Computed values

We ran DFT (r2SCAN) on BaSrRuNbO6 in F-43m and found that its net spin moment is 0.10 μB/atom.
We ran r2SCAN+rVV10 on Hf2S5 in P-1 and found that its net spin moment is 0.00 μB/atom.
We ran DFT (r2SCAN) on Y2Zn2TaN5 in Cm and found that its net spin moment is 0.00 μB/atom.
When CsGaTe2 in C2/c is calculated with DFT (r2SCAN), the net spin moment is 0.00 μB/atom.
When PdO2 (palladium dioxide) in P-3m1 is calculated with DFT (r2SCAN), the net spin moment is 0.00 μB/atom.
When Co2AlSi2 in P-3m1 is calculated with DFT (r2SCAN), the net spin moment is 0.00 μB/atom.
We ran r2SCAN+rVV10 on SnOS in I4/m and found that its net spin moment is 0.00 μB/atom.
When Y2Mn3P4 in R-3m is calculated with r2SCAN+rVV10, the net spin moment is 0.00 μB/atom.